r2SCAN gives the undissociated screw dislocation in gallium arsenide GaAs (F-43m) (b = 1/2⟨110⟩, ξ ∥ ⟨110⟩, most favourable core geometry identified, periodic array of dipoles with cores spaced 20 Å) (remark: the same calculation in HSE06 missed its lab check) a topmost filled level measured from the top of the bulk valence band, at a bulk gap of 0.96 eV of 0.12 eV and a lowest unoccupied level relative to the bulk VBM (bulk band gap 0.96 eV) of 0.83 eV.